Calculated properties

## GaAlB3N5 in R3m, +1.5% biaxial strain in the (0001) plane
SevenNet-l3i5 (machine-learned potential) results
volume: 8.1 Å³/atom